Calculated properties

Crystal  Symmetry  Case  Method  Remark  Result
diplatinum silicide  I4/mmm  Si-rich by 0.2 at.%  RPBE + transition-state theory with r2SCAN vibrations  the same calculation in r2SCAN missed its lab check on diffusion in compounds; a lower path may exist  Ea(Si, ∥ c, 300 °C) for net transport, non-tracer 0.95 eV; log10 of the mass-transport (non-tracer) diffusion coefficient of Si along the c axis in cm²/s at 100 °C -18.2; log10 of the mass-transport (non-tracer) diffusion coefficient of Si along the c axis in cm²/s at 300 °C -13.6; log10 of the mass-transport (non-tracer) diffusion coefficient of Si along the c axis in cm²/s at 400 °C -12.4
zirconium at the coincidence-lattice interface of copper (111) with the titanium-terminated (111) face of TiN  -  solute at an Cu site, 1.1 Å from the interface plane, 0.66 nm² of interface per solute atom, matching 4:3 surface unit cells, rotated 30°, TiN at -2.4% and -2.4% strain  r2SCAN meta-GGA  not checked against measurements; an idealized interface, with no sites tried inside the TiN  solute segregation energy, referenced to a substitutional site in bulk Cu (negative values favour segregation) 0.31 eV
amorphous HfO2 film surface with an areal OH density of 6.7/nm²  -  reaction [C4H9S]* + Hf(OtBu)4 → OtBu* + [C4H9S]Hf(OtBu)3 (Hf(OtBu)4 = tetrakis(tert-butoxo)hafnium) at a full inhibitor layer of butanethiol (bound by BuSH + OH* → C4H9S* + H2O; 3.3 per nm²), supercell area 1.19 nm², p_gas = 10 Pa  transition-state theory on r2SCAN+rVV10  not checked against measurements; crowded by its periodic images; from a constrained structure, not a true saddle; one patch of a glass that a learned potential made; the separated products may be too high; with estimated vibrations  log10 of net reaction events per site per second at 150 °C, disregarding competing reactions -17.8; log10 of net reaction events per site per second at 250 °C, disregarding competing reactions -15.8; log10 of net reaction events per site per second at 350 °C, disregarding competing reactions -14.5
one Sb atom on free-standing monolayer 1H-MoSe2 with one Se vacancy in the upper face  -  where it lands from above, in a periodic sheet of 80 atoms  r2SCAN+rVV10  -  HOMO energy referenced to vacuum at the atom-bearing face -5.50 eV; LUMO energy relative to the vacuum level on the atom's side -5.26 eV
anatase titanium dioxide  I4_1/amd  Ga interstitial defect, in the most stable geometry along its diffusion pathway  r2SCAN meta-GGA  not checked against measurements  P_min (q = +3, EF at VBM), lowest principal value of the elastic dipole tensor Pij (P > 0 for expansion) 11.4 eV; elastic dipole tensor, middle principal component, q = +3, EF at VBM, positive if the defect expands the lattice 16.6 eV; most positive principal value of the elastic dipole tensor for charge state +3, Fermi level pinned at the VBM (positive for an expansive defect) 20.8 eV
magnesium oxide  -  As substitutional on Mg, q = +3  r2SCAN meta-GGA  -  on-site IFC of As (isotropic) 35.9 eV/Å²
amorphous InGaZnO4 of low density (5.53 g/cm³)  -  O atom (bonded to 1 In, 1 Ga and 1 Zn at 1.79 to 2.08 Å), defect-free, quenched sample 6  HSE06 on r2SCAN geometries  such values missed their lab check; a learned potential made the glass  C_Q(¹⁷O) 5.48 MHz
gaseous Rh(Me-amd)  -  name: (N,N'-dimethylacetamidinato)rhodium  r2SCAN-D4//ωB97X-D3(BJ)  not checked against measurements; a ground state's spin is unsure  IP_vert 6.23 eV; ionization energy (adiabatic) 6.04 eV; adiabatic EA 0.51 eV; VDE (anion) 0.71 eV
fluorine-on-oxygen substitutional defect in amorphous indium-gallium-zinc oxide (In:Ga:Zn molar ratio of 5:1:3)  -  O site with d(O–Ga) = 1.88 Å and d(O–In) = 2.16, 2.18, 2.23 Å in the defect-free cell, εF at CBM, μ = ½E(F2) and ½E(O2)  r2SCAN meta-GGA  a learned potential made the glass; not checked against measurements; one site in one model; in a larger cell the conduction band may take its electrons; includes a lasting rearrangement of the glass  E_form, charge state -1 0.58 eV
unsupported slab model of β-Ga2O3(-201) built from 6 cation layers of the C2/m crystal  -  2×1 slab supercell, top and bottom each binding 2 NH3 per 45 Å² cell, (hkl) in the 12.2 × 3.0 × 5.8 Å setting  r2SCAN+rVV10  not checked against measurements  ⟨dM–OH⟩ for surface μ_3-OH 2.07 angstrom; average q_Bader of surface OH bound to 3 cations -0.67 e
interstitial O in amorphous In-Ga-Zn-O with an In:Ga:Zn atomic ratio of 2:1:3  -  at a site where it rests at charge 0 as a peroxide ion, with O bonded to Zn at 1.99 Å, Zn at 2.01 Å, Zn at 2.41 Å, and O bonded to Zn at 2.05 Å, Zn at 2.18 Å, In at 2.27 Å  r2SCAN meta-GGA  a learned potential made the glass; not checked against measurements, and a related check on crystals missed; one site in one model; includes a lasting rearrangement of the glass  trap level Et − Ev (0/−2) 0.62 eV
reaction 2 Ni(acac)2(g) + 8 Al(CH3)2Cl(g) → Ni2Al3(s) + 4 Al(acac)Cl2(g) + Al(CH3)3(g) + 13 CH3(g)  -  acac: acetylacetonate  r2SCAN+rVV10//rev-vdW-DF2  this method missed its lab check, putting depositions too far uphill  reaction energy (electronic) 9.17 eV; free energy change of the reaction at 200 °C, 1 bar of each gas 3.62 eV; free energy change of the reaction at 300 °C, 1 bar of each gas 2.68 eV; free energy change of the reaction at 400 °C, 1 bar of each gas 1.76 eV
the reaction CH* → C* + H* on Si/Ti-terminated C54-TiSi2(131) (axes a < b < c)  -  -  rev-vdW-DF2  not checked against measurements; the surface itself rearranges  reaction energy at infinite separation of the adsorbed species 0.74 eV
gaseous P(OH)3  -  name: trihydroxyphosphine  ωB97M-V//ωB97X-D3(BJ)  -  P 3p weight in the excess-electron MO of the fragmented anion 68 %; O 2p weight in the excess-electron MO of the fragmented anion 26 %; fraction of the fragmented anion's excess-electron orbital lying outside the occupied free-atom shells 6 %; RMS radius of the excess-electron orbital in the fragmented anion 1.8 angstrom
amorphous organosilicate dielectric (SiCOH) averaging 0.33 methyl groups per silicon atom (simulated as Si30C10O55H30)  -  reaction Si-CH3 + HF → Si-F + CH4 of one molecule with one Si-CH3 bond, single typical site: bond length 1.84 Å, Si under attack with 3 O and 1 C neighbors, departing C with 3 H and 1 Si neighbors and angles to the bond of 111°, 111° and 111°  transition-state theory on r2SCAN+rVV10  not checked against measurements; the glass is a bond-switching model; no tunnelling or back reaction  log10(A/s⁻¹) at 900 °C (ZPE term included in A) 12.0
CH3NC(CH3)NCH2(a) → CH3NC(CH3)NCH(a) + H(a) on CoAl(110)-Al/Co  -  -  rev-vdW-DF2  -  length of the breaking C-H bond in the transition state 1.55 angstrom; magnitude of the TS imaginary frequency with the slab atoms held fixed 700 1/cm; net Bader charge of the adsorbate at the transition state -1.26 e; zero-point energy correction to the forward activation energy -0.14 eV
atomic F adsorbed on bare NiAl(110)  -  coverage 1.08 per nm²  rev-vdW-DF2  the same calculation in r2SCAN+rVV10 missed its lab check  energy of adsorption, negative when adsorption is favorable -4.88 eV; Ead referenced to 0.5 F2 -3.70 eV
a-GaZnO (Ga:Zn = 5:1)  -  Ga atom (with a share of the trapped electrons; neighbours O at 1.90, 1.92 and 1.99 Å; nearest metal Ga at 2.48 Å; 3.2 Å from the defect) at interstitial H (charge -1; as a hydroxyl; nearest metals Ga at 2.6 Å, Zn at 2.7 Å, Ga at 3.1 Å, Ga at 3.2 Å and Ga at 3.3 Å)  HSE06 on r2SCAN geometries  such values missed their lab check; a learned potential made the glass; metals trap two of the electrons, and in HSE06 such forms are almost never as stable as charge +1; includes a lasting rearrangement of the glass  C_Q (e²qQ/h) of ⁷¹Ga -33.8 MHz; quadrupolar asymmetry parameter ηQ 0.50
rock salt titanium carbide  -  F interstitial migration, path: the lowest for long-range travel  RPBE  a rival form or path lies close; not checked against measurements  activation volume for migration (positive when the barrier increases with pressure) 2.7 Å3; lowest slope of migration energy vs. tensile biaxial strain in the (001) plane among hop orientations -221 meV/%; strain derivative of the migration barrier for biaxial strain in the (001) plane (tensile positive), maximum over orientations 20 meV/%; lowest (signed) strain coefficient of the migration energy among orientations, under uniaxial tension along [100] -89 meV/%; maximum strain derivative of the migration barrier over orientations, uniaxial stress along [100] (tensile strain positive) 105 meV/%
a-GaZnO (Ga:Zn = 1:2)  -  O atom (bonded to 2 Ga and 1 Zn; to 2 Ga and 2 Zn without the defect; 2.45 Å from the defect) at an O vacancy holding one H (charge +1; as H on metal; the missing O was bonded to 1 Ga and 3 Zn; nearest metals Ga at 1.8 Å, Zn at 1.9 Å, Zn at 2.4 Å, Zn at 3.0 Å and Zn at 3.2 Å)  HSE06 on r2SCAN geometries  such values missed their lab check; a learned potential made the glass  C_Q(¹⁷O) 5.68 MHz
YCu4In  F-43m  after r2SCAN structural relaxation  HSE06 + Boltzmann transport with a constant mean free path  not checked against measurements; its Fermi surface is small, so slight doping could change this greatly  transverse Lorentz-force magnetoresistance Δρ/ρ (mean over three axes, B × MFP = 100 T nm) 8.2 %; transverse Lorentz-force magnetoresistance Δρ/ρ (mean over three axes, B × MFP = 1000 T nm) 430 %; three-axis-averaged longitudinal orbital magnetoresistance at Bλ = 100 T·nm 0.30 %; three-axis-averaged longitudinal orbital magnetoresistance at Bλ = 1000 T·nm 2.4 %
adsorbate-free Rh(111)  -  P atom (in HP; bonded to H, and to 3 Rh of the surface) of reacted PH3 (split into HP (on Rh) and 2 × H (on Rh)), surface concentration Γ = 1.01 nm⁻²  r2SCAN on r2SCAN+rVV10 geometries  other products may be lower  initial-state Bader charge of P (no core hole) 0.66 e; final-state Bader charge of P, including the core-hole charge -0.15 e; adsorbate's uptake of Bader electrons in response to core ionisation (overstates the charge transfer) 1.35
V_O defect in amorphous Ga-Zn oxide, Ga/Zn = 2/1  -  168-atom model no. 3, EF = E_CBM, chemical potential from ½O2  DD-PBE0  a learned potential made the glass; not checked against measurements  E_form (q = +2, most stable site) 4.28 eV; E_form (q = 0, most stable site) 3.10 eV
arsenic selenide  C2/m  Ru interstitial defect, growth conditions chosen to minimise the dopant's formation energy, Ru chemical potential -1.42 eV referenced to the element  r2SCAN+rVV10 with HSE06 band edges  a lower state may be missing; not checked against measurements  formation energy E_f of the defect with charge +2 for a Fermi level at the top of the valence band 1.12 eV; formation energy E_f of the defect with charge +1 for a Fermi level at the top of the valence band 1.83 eV; formation energy E_f of the defect with charge 0 for a Fermi level at the top of the valence band 2.16 eV; formation energy with the Fermi level at midgap 2.16 eV